DFT results

formula	space group	case	method	result
MgScCu	P-62m	-	MACE-MPA-0 (machine-learned potential)	lowest zone-center optical phonon frequency (negative if imaginary) 93.59 cm^-1
K4SeSO6	P3m1, no. 156	-3% isotropic strain within the (0001) plane	PBEsol	lowest zone-center optical phonon frequency (negative if imaginary) -70.32 cm^-1; average high-frequency dielectric constant 2.632; mean long-wavelength refractive index 1.622; optical anisotropy Δn (n$_e$ − n$_o$) -0.042